Computed values

Ti2V3Rh in R-3m was studied in r2SCAN+D3(BJ)-ATM, where its cell volume per atom equals 14.6 A^3/atom.